Simulation summary

Calculations on trigonal Cr1 Ga2 N2 V3 (#156) with r2SCAN yield a worst-axis ρ<sub>0λ</sub> of 106 ×10⁻¹⁶ Ω m². Calculations on orthorhombic Co5 Ga7 Y1 (#44) with r2SCAN yield an elastic constant C<sub>11</sub> of 239 GPa, an elastic constant C<sub>12</sub> of 87.3 GPa, an elastic constant C<sub>13</sub> of 69.5 GPa, an elastic constant C<sub>22</sub> of 232 GPa, an elastic constant C<sub>23</sub> of 70.7 GPa and an elastic constant C<sub>33</sub> of 254 GPa. Calculations on TmAu2 (I4/mmm) with r2SCAN yield an ε<sub>2</sub> at 3 eV excluding the intraband (Drude) term of 10 and an ε<sub>2</sub> at 5 eV excluding the intraband (Drude) term of 8.5. Calculations on triclinic C<sub>20</sub>H<sub>16</sub>Cl<sub>2</sub>O<sub>4</sub> (#2) with r2SCAN+rVV10 yield a valence-band separation E<sub>v1</sub> − E<sub>v2</sub> of 0.00 eV. Calculations on monoclinic Cr2 S4 V1 (#12) with r2SCAN shifted to the HSE06 gap yield a long-wavelength refractive index of 3.15, an ion-clamped dielectric constant of 9.95, a n(589 nm) of 4.17, a Δn(λ → ∞) of 0.149, a Δn(589 nm) of 0.689 and a direct-transition absorption onset at α = 1 × 10⁴ cm⁻¹ of 1.80 eV. With r2SCAN, we obtain for hexagonal Hf1 Zr5 (#191) a reflectance trough wavelength of 630 nm and a reflectance at the dip of 55 %. With r2SCAN, we obtain for Ca2Pt4Sn3Sb (P-4m2) an ε<sub>2</sub> at 0.5 eV excluding the intraband (Drude) term of 59, an ε<sub>2</sub> at 0.75 eV excluding the intraband (Drude) term of 46, an ε<sub>2</sub> at 1 eV excluding the intraband (Drude) term of 41, an ε<sub>2</sub> at 1.25 eV excluding the intraband (Drude) term of 32, an ε<sub>2</sub> at 1.5 eV excluding the intraband (Drude) term of 20 and an ε<sub>2</sub> at 2 eV excluding the intraband (Drude) term of 13. With r2SCAN+U, we obtain for quadruple perovskite BiCu<sub>3</sub>Mn<sub>4</sub>O<sub>12</sub> a magnitude of the Cu spin magnetic moment with spin-orbit coupling of 0.67 μB, a magnitude of the Mn spin magnetic moment with spin-orbit coupling of 2.90 μB and a total spin mag. moment incl. SO coupling of 10.00 μB per formula unit. With r2SCAN, we obtain for La2RhIn8 (P4/mmm) an elastic constant C<sub>11</sub> of 119 GPa, an elastic constant C<sub>12</sub> of 39.2 GPa, an elastic constant C<sub>13</sub> of 39.4 GPa, an elastic constant C<sub>33</sub> of 113 GPa, an elastic constant C<sub>44</sub> of 35.3 GPa and an elastic constant C<sub>66</sub> of 37.5 GPa. With r2SCAN, we obtain for cubic Mn1 Rh1 Ru1 Zr1 (#216) a rigidity modulus of 72.0 GPa, an elastic modulus (E) of 191 GPa, a ν of 0.33, a mass density of 9.27 g/cm³, a bulk modulus B of 183 GPa and a universal anisotropy index A^U of 0.02. Calculations on triclinic Ag1 In6 Sn1 (#2) with r2SCAN yield a rigidity modulus of 7.5 GPa, an elastic modulus (E) of 21.2 GPa, a ν of 0.41, a mass density of 6.95 g/cm³, a bulk modulus B of 40.7 GPa and a universal anisotropy index A^U of 2.9. With r2SCAN, we obtain for cubic Ir6 Rh1 Ti1 (#225) a Ti 3d contribution to N(E<sub>F</sub>) in states per eV per Ti atom of 0.40, a Rh 4d contribution to N(E<sub>F</sub>) in states per eV per Rh atom of 0.68 and an Ir 5d contribution to N(E<sub>F</sub>) in states per eV per Ir atom of 0.63. Calculations on monoclinic Au3 P1 Sr6 (#14) with r2SCAN yield a worst-axis ρ<sub>0λ</sub> of 94.5 ×10⁻¹⁶ Ω m². With r2SCAN+rVV10, we obtain for orthorhombic Ge1 Hf1 S4 (#36) an in-plane electron effective mass of 0.52 m0, an electron effective mass m<sub>n</sub>* (density of states) of 1.3 m0, an electron effective density of states (Nc) at 300 K of 3.9e+19 cm⁻³, an energy distance from the lowest conduction band to the next of 0.00 eV, a m<sub>h</sub> of 0.56 m0 and an intralayer hole effective mass of 0.47 m0. Calculations on cubic Ta (#229) with r2SCAN yield a rigidity modulus of 66.4 GPa, an elastic modulus (E) of 180 GPa, a ν of 0.35, a mass density of 16.6 g/cm³, a bulk modulus B of 204 GPa and a universal anisotropy index A^U of 0.16. Measurements on it find a shear modulus of 69.2 GPa (bcc, polycrystal, 298 K), a Young's modulus of 186 GPa (wire), a Poisson's ratio of 0.35 (body-centered cubic), a density of 16.69 g/cm³ (given as specific gravity) and a bulk modulus of 191 GPa (bcc). Calculations on orthorhombic Ag1 Cs1 I4 K2 (#63) with r2SCAN+rVV10 yield a ⟨q<sub>Bader</sub>⟩(Cs) of 0.83 e, a ⟨q<sub>Bader</sub>⟩(K) of 0.82 e, a ⟨q<sub>Bader</sub>⟩(Ag) of 0.31 e and a ⟨q<sub>Bader</sub>⟩(I) of -0.70 e.